First-principles data

Task: estimate the PBEsol+SOC result for orthorhombic Ir2RhAl3 (Cmmm) (-1% biaxial strain in the (001) plane) (remark: doubtful: the average over energy may be far from the value at the Fermi level itself, and can even change the other way).
Answer: average DOS within approximately ±0.2 eV of the Fermi level 0.302 states/eV per atom

Q: What does TM give for hexagonal Nb4C2SnS (P-6m2)?
A: The average DOS within approximately ±0.2 eV of the Fermi level is 0.427 states/eV per atom.

Q: What does DFT-LDA give for orthorhombic TiCu (Pmma)?
A: The average DOS within approximately ±0.2 eV of the Fermi level is 1.153 states/eV per atom, the average Fermi velocity is 2.663 10⁵ m/s and the max. atomic spin moment ms is 0.009 μ_B.

Q: What does MS2 give for tetragonal TaPd2Al (P4/mmm) (+2% biaxial strain in the (001) plane, other dimensions held)?
A: The average DOS within approximately ±0.2 eV of the Fermi level is 0.647 states/eV per atom and the average Fermi velocity is 5.165 10⁵ m/s.

Q: What does AM05 give for tetragonal YCo2P2 (I4/mmm) (-1.6% biaxial strain in the (100) plane)?
A: The average DOS within approximately ±0.2 eV of the Fermi level is 0.546 states/eV per atom, the spin polarization ratio near the Fermi energy is -16.86 % and the max. atomic spin moment ms is 0.577 μ_B.

Task: estimate the DFT-LDA result for tetragonal TiMoSb (I4mm).
Answer: average DOS within approximately ±0.2 eV of the Fermi level 0.963 states/eV per atom and average Fermi velocity 3.451 10⁵ m/s

Task: estimate the DFT (PBEsol) result for TaMo6 (R-3m).
Answer: average DOS within approximately ±0.2 eV of the Fermi level 0.504 states/eV per atom

Q: What does DFT (PBEsol) give for tetragonal Sc4In2C (I4/mmm) (on the lattice of Sc4In2O)?
A: The average DOS within approximately ±0.2 eV of the Fermi level is 1.057 states/eV per atom.

Task: estimate the DFT (PBEsol) result for cubic CoSn2 (Fm-3m) (-0.5% biaxial strain in the (001) plane).
Answer: average DOS within approximately ±0.2 eV of the Fermi level 0.567 states/eV per atom, average Fermi velocity 5.719 10⁵ m/s, E(ε) − E(0) 0.608 meV/atom and avg. in-plane stress (+ = tension) -0.993 GPa

Q: What does HSE06 hybrid DFT give for tetragonal NiCu4 (I4/m) (+2.4% biaxial strain in the (001) plane, other dimensions held)?
A: The average DOS within approximately ±0.2 eV of the Fermi level is 0.298 states/eV per atom, the E(ε) − E(0) is 11.80 meV/atom and the avg. in-plane stress (+ = tension) is 6.424 GPa.

Task: estimate the r2SCAN meta-GGA result for Fe2Ga (I4/mcm).
Answer: average DOS within approximately ±0.2 eV of the Fermi level 0.376 states/eV per atom, spin polarization ratio near the Fermi energy -43.99 % and max. atomic spin moment ms 2.788 μ_B

Q: What does DFT-LDA give for cubic TiNiCuZn (F-43m)?
A: The average DOS within approximately ±0.2 eV of the Fermi level is 0.784 states/eV per atom and the average Fermi velocity is 2.936 10⁵ m/s.

Task: estimate the optB88-vdW result for ScCdAu4 (F-43m).
Answer: average DOS within approximately ±0.2 eV of the Fermi level 0.632 states/eV per atom

Task: estimate the AM05 result for rhombohedral MoPd4 (R-3m).
Answer: average DOS within approximately ±0.2 eV of the Fermi level 1.331 states/eV per atom

Task: estimate the DFT-LDA result for tetragonal TiNbCu2 (P4/mmm) (on the lattice of TiNbZn2).
Answer: average DOS within approximately ±0.2 eV of the Fermi level 1.129 states/eV per atom and average Fermi velocity 3.634 10⁵ m/s

Task: estimate the HISS result for trigonal Ti2TaS5Se (P3m1) (at 3 GPa).
Answer: average DOS within approximately ±0.2 eV of the Fermi level 0.231 states/eV per atom